First-principles data

Formula; Space group; System; Method; Volume [Å³/atom]
Cr2Ga2SeS5; Cm; AFM stacking of FM (001) layers; r2SCAN+rVV10; 19.8
VRuNiSi3; Pmm2; -; r2SCAN+rVV10; 14.1